{"formula": "GeNiO₃", "sg": "R3̄", "case": "at the lattice parameters of NiTiO₃", "xc": "HSE06", "total magnetic moment per atom [μB/atom]": 0.00}
{"formula": "PuIr2Si2", "sg": "P4/nmm", "xc": "r2SCAN", "remark": "not the ground state", "total magnetic moment per atom [μB/atom]": 1.03}
{"formula": "MgVO3", "sg": "Cmcm", "case": "-1% biaxial strain in the (010) plane", "xc": "OFR2", "total magnetic moment per atom [μB/atom]": 0.20}
{"formula": "Ni₃Pt", "sg": "P6₃/mmc", "xc": "r2SCAN", "total magnetic moment per atom [μB/atom]": 0.71, "experiment": "Ni0.75Pt0.25 (alloy): saturation moment per atom 0.44 μB"}
{"formula": "Mn₃Si (trimanganese silicide)", "sg": "Pm3̄n", "case": "at the lattice parameters of Mo₃Si", "xc": "HSE06", "total magnetic moment per atom [μB/atom]": 2.91}
{"formula": "Co3Ni2", "sg": "P4/mmm", "case": "+0.75% biaxial strain in the (110) plane", "xc": "HSE06", "total magnetic moment per atom [μB/atom]": 1.41, "experiment": "unstrained Co0.6Ni0.4 (alloy, Fm-3m): saturation moment per atom 1.33 μB"}
{"formula": "BaGe₂Mn₂", "sg": "I4/mmm", "case": "under biaxial strain of -2% in the (001) plane", "xc": "PBEsol", "total magnetic moment per atom [μB/atom]": 0.85}
{"formula": "Fe₃O₅Sr₂", "sg": "Cmmm", "case": "(100)-layered antiferromagnetic order", "xc": "SOGGA11", "total magnetic moment per atom [μB/atom]": 0.00}
{"formula": "MnSn₂ (manganese distannide)", "sg": "I4/mcm", "xc": "PBEsol", "total magnetic moment per atom [μB/atom]": 0.66}
{"formula": "FeMnSe₂", "sg": "P4̄m2", "xc": "LDA", "total magnetic moment per atom [μB/atom]": 0.79}
{"formula": "Co₃Hf₈Ni", "sg": "P4/mmm", "xc": "PBEsol", "total magnetic moment per atom [μB/atom]": 0.10}
{"formula": "Co₂RuSi₂", "sg": "R3m", "case": "at the lattice parameters of Co₂NiSi₂", "xc": "LDA", "total magnetic moment per atom [μB/atom]": 0.13}
{"formula": "L21 Co₂FeSi", "xc": "MGGAC", "total magnetic moment per atom [μB/atom]": 1.50, "experiment": "saturation moment per atom 1.49 μB (bulk)"}
{"formula": "As₄BaCaMn₄", "sg": "Pm", "case": "under biaxial strain of +1% in the (001) plane", "xc": "PBEsol", "total magnetic moment per atom [μB/atom]": 0.01}
{"formula": "NaFeH3", "sg": "P63/mmc", "case": "spins parallel", "xc": "PBEsol", "total magnetic moment per atom [μB/atom]": 0.35}
{"formula": "FePb", "sg": "P6/mmm", "case": "parallel (FM) spin order", "xc": "AM05", "total magnetic moment per atom [μB/atom]": 1.07}
{"formula": "DyMg₃", "sg": "Fm3̄m", "xc": "rMS-RPBEl", "remark": "not the ground state", "total magnetic moment per atom [μB/atom]": 1.18}
{"formula": "MnMo₂Zr", "sg": "F4̄3m", "case": "at the lattice parameters of TiMo₂Mn", "xc": "PBEsol", "total magnetic moment per atom [μB/atom]": 0.00}
{"formula": "Zn2CrS4", "sg": "Fmm2", "xc": "r²SCAN+rVV10", "total magnetic moment per atom [μB/atom]": 0.29}
{"formula": "GeMnSe₄", "sg": "C2/m", "case": "(110)-layered antiferromagnetic order", "xc": "r²SCAN+rVV10", "total magnetic moment per atom [μB/atom]": 0.00}
{"formula": "Fe₄MnPd₃", "sg": "P4/mmm", "xc": "HISS", "total magnetic moment per atom [μB/atom]": 2.22}
{"formula": "MnSO4", "sg": "Cmcm", "xc": "PBEsol", "total magnetic moment per atom [μB/atom]": 0.83}
{"formula": "O₆Ta₂V", "sg": "P4₂/mnm", "case": "under biaxial strain of +2% in the (100) plane", "xc": "LDA+U", "remark": "not the ground state", "total magnetic moment per atom [μB/atom]": 0.33}
{"formula": "Cu₃Ni₂", "sg": "Immm", "case": "under biaxial strain of +2% in the (100) plane", "xc": "r2SCAN", "total magnetic moment per atom [μB/atom]": 0.18}
{"formula": "corundum-type vanadium(III) oxide", "sg": "R3̄c", "case": "shear strain of +3.38% between the [0001] and [112̄0] directions", "xc": "HSE06", "total magnetic moment per atom [μB/atom]": 0.80}
{"formula": "N₅OV₆", "sg": "I4/mmm", "case": "at the lattice parameters of Nb₆ON₅", "xc": "HSE06", "total magnetic moment per atom [μB/atom]": 0.75}
{"formula": "CoGaRuTa", "sg": "F4̄3m", "case": "under biaxial strain of +1% in the (111) plane", "xc": "HSE06", "total magnetic moment per atom [μB/atom]": 0.25}
{"formula": "CaCoP₂Rh", "sg": "I4̄m2", "case": "under biaxial strain of +1.5% in the (100) plane", "xc": "BLYP", "total magnetic moment per atom [μB/atom]": 0.13}
{"formula": "BaCoLaO₆Ru", "sg": "I4̄", "xc": "r2SCAN", "total magnetic moment per atom [μB/atom]": 0.60}
{"formula": "Al₂CoNi₃", "sg": "P4mm", "xc": "r2SCAN", "total magnetic moment per atom [μB/atom]": 0.28}
{"formula": "Bi₃NiRh₄Sr₂", "sg": "P4̄m2", "case": "at the lattice parameters of Sr₂Rh₄NiSb₃", "xc": "r2SCAN", "total magnetic moment per atom [μB/atom]": 0.11}
{"formula": "Fe2Ni7", "sg": "P-62m", "xc": "optPBE-vdW", "total magnetic moment per atom [μB/atom]": 1.04}